Simulation summary

r²SCAN+rVV10 predicts that KScRu2O6 (space group P4/mmm) has a volume of 11.4 Å³ per atom.
HSE12s gives MgLa3N (space group Pmmm) (-1% (010) biaxial strain) a volume of 28.1 Å³ per atom.